DFT results

SrPd5 (P6/mmm, no. 191), keeping the SrCu5 lattice / PBE (remark: doubtful) / density of states at the Fermi level 0.728 states/eV per atom
vanadium(IV) sulfide (P-3m1, no. 164), biaxial ε∥ = +1.2%, (0001) plane / LDA / density of states at the Fermi level 0.748 states/eV per atom / mean Fermi velocity 3.295 10⁵ m/s / mean in-plane stress, positive in tension 2.783 GPa
Au3Ag3Sn2 (Pm, no. 6) / PBEsol / density of states at the Fermi level 0.308 states/eV per atom
MoWSb2 (P-3m1) / PBE (remark: doubtful) / density of states at the Fermi level 0.528 states/eV per atom / mean Fermi velocity 3.757 10⁵ m/s
tantalum disilicide (Cmcm, no. 63) / PBEsol / density of states at the Fermi level 0.436 states/eV per atom / energy relative to the Fddd structure 190.0 meV/atom
Li2PdIn (F-43m, no. 216), uniaxial [111] strain of +1% / PBE / density of states at the Fermi level 0.385 states/eV per atom / mean Fermi velocity 8.670 10⁵ m/s / energy relative to the unstrained cell 0.362 meV/atom / uniaxial stress, positive in tension 0.881 GPa
TiWAl (P-6m2, no. 187) / PBE / density of states at the Fermi level 0.462 states/eV per atom / mean Fermi velocity 4.909 10⁵ m/s
fcc copper, +3% strain along [111], no Poisson relaxation / PBEsol / density of states at the Fermi level 0.305 states/eV per atom / mean Fermi velocity 10.79 10⁵ m/s / uniaxial stress, positive in tension 7.715 GPa
Ge2Ga2Te5 (P-3m1) / LDA (VWN) / density of states at the Fermi level 0.429 states/eV per atom
Ir2TlPb2 (P-3m1, no. 164) / optB86b-vdW / density of states at the Fermi level 0.319 states/eV per atom
Mn2PBr (P3m1, no. 156) / r²SCAN / density of states at the Fermi level 0.267 states/eV per atom / mean Fermi velocity 1.651 10⁵ m/s / largest spin moment on one atom 4.020 μB
Si4Ge3C (P-43m, no. 215), -1.5% strain along [111], no Poisson relaxation / MS2 / density of states at the Fermi level 0.028 states/eV per atom